{"formula": "TiVCSi", "sg": "P-3m1", "xc": "PET-OMAD-S (machine-learned potential)", "formation energy [eV/atom]": -0.77}